Crystal  Symmetry  System  expt.  Functional  Result
silver selenide  Cmcm, No. 63  -  Ag2Se (P212121): band gap 0.08 eV (293 K)  HSE06@PBE  calculated E_gap 1.26 eV
In4Ga2P3Sb3  Cm, No. 8  -  -  PBEsol+D3(BJ)  calculated E_gap 0.00 eV
ordered MoS0.75Se1.25  P3m1, No. 156  vanadium substitutional on molybdenum (site 2 of 4), 1 in 12  -  r2SCAN+D3(BJ)  calculated E_gap (HOMO-LUMO) 0.000 eV
rock-salt zirconium nitride  Fm-3m, No. 225  (0 0 1) facet, 9.2 Å film  ZrN (Fm-3m): work function 3.9 eV  PBE  vacuum work function 2.14 eV